rhombohedral PdGa<sub>2</sub>Al<sub>2</sub>Ge (R3m, rhombohedral), neutral antisite Ga on the Al sublattice (Ga<sub>Al</sub>) (10-fold site), 24-atom host supercell, chemical potentials taken from the elemental phases; PET-OMAD-S (machine-learned potential); E<sub>form</sub> 0.25 eV
rhombohedral ordered Mg<sub>0.75</sub>Zn<sub>0.25</sub>O (R-3m, rhombohedral), (11-20)-oriented surface, film 4.5 angstroms in thickness; PET-OMAD-S+D3(BJ) (machine-learned potential); surface formation energy 2.69 J m⁻²
orthorhombic ordered Ta<sub>0.5</sub>Nb<sub>0.5</sub>Sb (Imm2, orthorhombic), (100)-oriented surface, film 7.3 angstroms in thickness; PBEsol; work function Φ 4.57 eV
orthorhombic SnSi<sub>2</sub>O<sub>6</sub> (C222, orthorhombic); RPBE; formation enthalpy -2.06 eV per atom
Sn4GeC3 (P-43m); PET-OMAD-S (machine-learned potential); modulus of rigidity (Hill average) 52.43 GPa; E<sub>VRH</sub> 133.8 GPa; maximum phonon frequency at Γ (simulation cell) 536.2 cm^-1; energy relative to the composition-weighted average of SnGe and SnC in their F-43m forms 186.7 meV atom⁻¹
Pd2SiGe (P21), (001) surface, 16.1 Å film; PET-OMat-S (machine-learned potential); surface formation energy 0.73 J m⁻²
orthorhombic LaThZn (Ima2, orthorhombic); PET-MAD-S 1.6 (machine-learned potential) (remark: doubtful: it relaxed to a cell whose proportions differ from the given one's by over 8%); modulus of rigidity (Hill average) 14.89 GPa; E<sub>VRH</sub> 40.37 GPa; maximum phonon frequency at Γ (simulation cell) 136.4 cm^-1; Hill-averaged Poisson ratio 0.356; polycrystalline longitudinal sound velocity 2.767 km s⁻¹; S-wave velocity of the polycrystalline material 1.310 km s⁻¹
trigonal GaBP<sub>2</sub> (P3m1, trigonal); PBE+D3(BJ); electron effective mass 0.32 m_e
rhombohedral LaY (R3m, rhombohedral), neutral interstitial C atom (C<sub>i</sub>), calculated in a cell of 24 atoms; r2SCAN+D3(BJ); electronic DOS in a window of about ±0.4 eV centered on the Fermi energy 1.388 states/eV per atom
monoclinic Cd<sub>2</sub>ZnS<sub>2</sub>Se (Cm, monoclinic), (010)-oriented surface, film 4.0 angstroms in thickness; LDA; theoretical min. direct gap 2.082 eV
rhombohedral GeSb<sub>2</sub>S<sub>2</sub>Te<sub>2</sub> (R3m, rhombohedral); rVV10; theoretical largest E<sub>g</sub> near the Fermi energy 0.591 eV; theoretical HOMO-LUMO energy gap ΔE<sub>HL</sub> 0.591 eV
monoclinic ordered TiSi<sub>0.875</sub>Ge<sub>0.125</sub> (P2/m, monoclinic); PBEsol; length of lattice vector a 7.574 Å; b-axis lattice constant 3.602 Å; unit-cell parameter c 8.394 Å
CrBr<sub>3</sub>, two-dimensional (2D) nanosheet; PBEsol; largest atomic spin magnetic moment 2.767 Bohr magnetons
monoclinic ZrSnS<sub>2</sub>Se<sub>2</sub> (Pm, monoclinic); LDA; volume 23.6 A^3/atom
hexagonal TlSe (P6<sub>3</sub>/mmc, hexagonal); PBE; formation enthalpy -0.22 eV per atom; vs experimental value: TlSe (I4/mcm): formation enthalpy -14.65 kcal/mol (298 K)
alpha-Si3N4 (P31c), B substituting for Si (site 2 of 2), 1 in 12; PBE (remark: doubtful); M<sub>tot</sub> per cell 0.486 Bohr magnetons; largest atomic spin magnetic moment 0.070 Bohr magnetons
w-BN, (11-20)-oriented surface, film 12.7 angstroms in thickness; HSE06@PBE; theoretical band-gap energy 5.44 eV; vs experimental value: bulk BN (hexagonal, P63/mmc): band gap 5.95 eV
full-Heusler NbFe<sub>2</sub>Al; PBE; length of lattice vector a 5.919 Å; theoretical density 7.417 g/cc; ⟨d<sub>NN</sub>⟩ 2.563 Å; closest atom–atom distance 2.563 Å
Fe2Co (Fmmm), (010) surface, 7.9 Å film; PBEsol; electronic DOS in a window of about ±0.2 eV centered on the Fermi energy 0.928 states/eV per atom; spin polarization near the Fermi level -48.39 %; largest atomic spin magnetic moment 2.688 Bohr magnetons
CdZn3S2Se2 (P3m1), (11-20) surface, 6.0 Å film; PBE; theoretical band-gap energy 2.06 eV
tetragonal ordered Mo<sub>0.5</sub>W<sub>0.5</sub>GeSi (I4<sub>1</sub>md, tetragonal); PET-OMat-S (machine-learned potential); modulus of rigidity (Hill average) 137.7 GPa; E<sub>VRH</sub> 329.3 GPa; maximum phonon frequency at Γ (simulation cell) 353.2 cm^-1; energy relative to the composition-weighted average of WGeSi and MoGeSi in their I4mm forms -1.227 meV atom⁻¹
Ta2NbC3 (Immm); PBEsol; minimum optical phonon frequency ω<sub>min</sub> at the Γ point (imaginary modes negative) 126.1 cm^-1
rhombohedral GeSb<sub>2</sub>Te<sub>4</sub> (R3m, rhombohedral); rev-vdW-DF2; length of lattice vector a 4.281 Å; unit-cell parameter c 41.26 Å
rhombohedral ordered GaP<sub>0.2</sub>As<sub>0.4</sub>Sb<sub>0.4</sub> (R3m, rhombohedral), (11-20)-oriented surface, film 6.2 angstroms in thickness; PBE (remark: doubtful: it includes the strain energy of another functional's geometry); surface formation energy 0.47 J m⁻²
tetragonal Zr<sub>3</sub>Ga<sub>2</sub> (P4/mbm, tetragonal); PBE; electronic DOS in a window of about ±0.2 eV centered on the Fermi energy 1.070 states/eV per atom
tetragonal CuBiOTe (P4/nmm, tetragonal), (100)-oriented surface, film 4.0 angstroms in thickness; PBE+D3(BJ); work function Φ 3.59 eV
monoclinic Hf<sub>5</sub>MnAs<sub>4</sub> (C2/m, monoclinic); PBEsol; formation enthalpy -0.86 eV per atom
1T-TiSe2 (P-3m1), sheet, 1 layer; PBEsol; electronic DOS in a window of about ±0.2 eV centered on the Fermi energy 0.310 states/eV per atom
monoclinic ordered In<sub>0.75</sub>Ga<sub>0.25</sub>N (Cm, monoclinic), (010)-oriented surface, film 8.6 angstroms in thickness; PBEsol; IP 5.45 eV
trigonal ZrSn<sub>3</sub>S<sub>8</sub> (P-3m1, trigonal); PET-MAD-S 1.6+D3(BJ) (machine-learned potential); formation enthalpy -0.89 eV per atom
trigonal Ga<sub>2</sub>InAsSb<sub>2</sub> (P3m1, trigonal); r2SCAN; electronic DOS in a window of about ±0.4 eV centered on the Fermi energy 0.060 states/eV per atom
cubic AlSb (F-43m, cubic), (110)-oriented surface, film 6.5 angstroms in thickness; PBEsol+D3; work function Φ 4.96 eV; vs experimental value: work function 4.86 eV (single crystal, (110) face, 300 K)